- LiAg2Ge (Fm-3m), on the lattice of LiPd2Ge: LDA (VWN) calculated electronic band gap 0.00 eV